Crystal; Symmetry; Case; Functional; Result
Zr-Ga-Al compound ZrGaAl2; P4/mmm; -; r2SCAN; "rigidity modulus 57 GPa; elastic modulus 145 GPa"
neodymium cobalt silicide NdCoSi2; Cmcm; -; r2SCAN; K0 126 GPa
hafnium tantalum carbide Hf2Ta4C5; R-3m; -; r2SCAN; average volume per atom 12.3 A^3/atom
GaAl3Sb2As2; Pmn21; -; r2SCAN+rVV10; formation energy per atom -0.36 eV per atom
titanium tantalum silicide TiTa2Si6; C222; -; r2SCAN+rVV10; "ρ_calc 7.52 g/cc; signed distance to the hull of all other phases (positive above) -9 meV atom⁻¹; cohesion energy 6.14 eV per atom; density of states at the Fermi level 0.20 per eV per atom"
aluminum niobium oxide AlNbO3; P-62m; (10-12) surface; r2SCAN; ionization energy 3.95 eV
silver tantalum nitride Ag13Ta12N11; P-3m1; (0001) surface; r2SCAN; surface energy per unit area 0.89 J m-2
Ga3Mo3Ge2As; C2; (110) surface; r2SCAN+rVV10; surface energy per unit area 1.94 J m-2
lead gallium fluoride PbGaF7; C2/m; -; r2SCAN+rVV10; net spin moment 0.00 Bohr magnetons per atom
NbSb3O8; P-1; -; PBEsol; formation energy per atom -1.79 eV per atom
Pd4LaBaGeSi3; P4/mmm; -; r2SCAN; formation energy per atom -0.81 eV per atom
Mo4As3S8; P-3; -; vdW-DF-cx; formation energy per atom -0.76 eV per atom
Na2HfGeO5; P4/nmm; -; DD-RSH-CAM with spin-orbit coupling; calculated Eg^dir − Eg (DD-RSH-CAM) 0.03 eV
rubidium thallium titanium oxide RbTlTi2O5; C2/m; -; r2SCAN; average volume per atom 16.4 A^3/atom
Sr6Ge5N2; Pmmn; -; r2SCAN; net spin moment 0.00 Bohr magnetons per atom
niobium molybdenum cobalt silicide NbMo3Co4Si4; Cm; -; r2SCAN; formation energy per atom -0.47 eV per atom